{"compound": "tetragonal F8 Hf1 Th1", "space_group": "I-4m2, no. 119", "method": "r2SCAN+D3(BJ)+SOC", "calculated lowest direct band-gap energy E_dir [eV]": 7.237}